Calculated properties

| Formula | Space group | System | Theory | Remark | Result |
|---|---|---|---|---|---|
| Al$_{2}$Ga$_{4}$N$_{3}$P$_{3}$ | Cm, monoclinic | - | PBEsol | - | shortest Ga–neighbor distance in the first coordination shell 1.982 angstrom; longest Ga–X distance (X = first-shell neighbor) 2.370 angstrom |
| indium gallium aluminum oxide (InGa$_{2}$AlO$_{6}$) | Cm, monoclinic | - | PBE | - | shortest Ga–neighbor distance in the first coordination shell 1.830 angstrom; longest Ga–X distance (X = first-shell neighbor) 2.165 angstrom |
| ordered In0.25Ga0.25Al0.5P | #6 | - | LDA | - | shortest Ga–neighbor distance in the first coordination shell 2.359 angstrom; longest Ga–X distance (X = first-shell neighbor) 2.378 angstrom |
| Ga$_{4}$In$_{2}$Se$_{3}$S$_{3}$ | - | 2D slab, +6% uniaxial strain along the shortest lattice vector | PBEsol | doubtful | shortest Ga–neighbor distance in the first coordination shell 2.305 angstrom |
| Na2CoGaO4 | C2/m | - | PBEsol | - | shortest Ga–neighbor distance in the first coordination shell 2.001 angstrom; longest Ga–X distance (X = first-shell neighbor) 2.006 angstrom |
| GaAlN2 | Pm | - | PBEsol | - | shortest Ga–neighbor distance in the first coordination shell 1.934 angstrom; longest Ga–X distance (X = first-shell neighbor) 1.959 angstrom |
| Al$_{4}$Ga$_{4}$N$_{7}$P | Cm, monoclinic | - | PBEsol | - | shortest Ga–neighbor distance in the first coordination shell 1.952 angstrom; longest Ga–X distance (X = first-shell neighbor) 2.186 angstrom |
| In3Ga2AlP6 | Cm | - | r2SCAN | - | shortest Ga–neighbor distance in the first coordination shell 2.353 angstrom; longest Ga–X distance (X = first-shell neighbor) 2.432 angstrom |
| Ga2Al2SnO8 | C2/m | - | r2SCAN | - | shortest Ga–neighbor distance in the first coordination shell 1.925 angstrom; longest Ga–X distance (X = first-shell neighbor) 2.077 angstrom |
| indium gallium arsenide (InGa$_{2}$As$_{3}$) | Cm, monoclinic | - | PBE | - | shortest Ga–neighbor distance in the first coordination shell 2.467 angstrom; longest Ga–X distance (X = first-shell neighbor) 2.563 angstrom |
| Ga$_{2}$Al$_{3}$ intermetallic | C2/m, monoclinic | - | PBE | - | shortest Ga–neighbor distance in the first coordination shell 2.850 angstrom; longest Ga–X distance (X = first-shell neighbor) 2.985 angstrom |
| scandium indium gallium nitride (ScInGa$_{2}$N$_{4}$) | Pm, monoclinic | - | PBE | - | shortest Ga–neighbor distance in the first coordination shell 1.959 angstrom; longest Ga–X distance (X = first-shell neighbor) 2.019 angstrom |
| ordered In0.5Ga0.5AlO3 | #8 | - | PBE | - | shortest Ga–neighbor distance in the first coordination shell 1.889 angstrom; longest Ga–X distance (X = first-shell neighbor) 1.945 angstrom |
| lithium gallium tungsten oxide (LiGaW$_{2}$O$_{8}$) | P2/c, monoclinic | - | PBEsol | - | shortest Ga–neighbor distance in the first coordination shell 1.922 angstrom; longest Ga–X distance (X = first-shell neighbor) 2.090 angstrom |
| Ga$_{4}$P$_{3}$N | Cm, monoclinic | - | PBE | - | shortest Ga–neighbor distance in the first coordination shell 2.043 angstrom; longest Ga–X distance (X = first-shell neighbor) 2.430 angstrom |
| Li$_{2}$SrGa$_{2}$ intermetallic | I4/mmm, tetragonal | biaxial ε$_{∥}$ = +3%, (001) plane | PBEsol | doubtful | shortest Ga–neighbor distance in the first coordination shell 2.412 angstrom |
| gallium aluminum oxide (Ga$_{3}$AlO$_{6}$) | Cm, monoclinic | - | PBE | - | shortest Ga–neighbor distance in the first coordination shell 1.844 angstrom; longest Ga–X distance (X = first-shell neighbor) 2.122 angstrom |
| Ga$_{2}$In$_{4}$As$_{3}$Sb$_{3}$ | C2, monoclinic | - | r2SCAN | - | shortest Ga–neighbor distance in the first coordination shell 2.487 angstrom; longest Ga–X distance (X = first-shell neighbor) 2.666 angstrom |
| InGa4AlP6 | Cm | - | PBEsol | - | shortest Ga–neighbor distance in the first coordination shell 2.327 angstrom; longest Ga–X distance (X = first-shell neighbor) 2.379 angstrom |
| indium gallium nitride (InGaN$_{2}$) | Cm, monoclinic | - | PBE | - | shortest Ga–neighbor distance in the first coordination shell 1.961 angstrom; longest Ga–X distance (X = first-shell neighbor) 2.030 angstrom |
| Al$_{2}$Ga$_{2}$SiO$_{8}$ | Cm, monoclinic | - | r2SCAN | - | shortest Ga–neighbor distance in the first coordination shell 1.809 angstrom; longest Ga–X distance (X = first-shell neighbor) 2.143 angstrom |
| monoclinic GaAlO3 | C2/m | - | PBEsol | - | shortest Ga–neighbor distance in the first coordination shell 1.938 angstrom; longest Ga–X distance (X = first-shell neighbor) 2.070 angstrom |
| gallium niobium nitride (Ga$_{3}$Nb$_{3}$N$_{8}$) | Pm, monoclinic | - | PBE | - | shortest Ga–neighbor distance in the first coordination shell 1.911 angstrom; longest Ga–X distance (X = first-shell neighbor) 2.010 angstrom |